DFT results

hybrid DFT (HSE06) predicts that C14 Laves phase ScRe$_2$ (remark: doubtful: it includes the strain energy of another functional's geometry) has an enthalpy of formation of -0.40 eV per atom.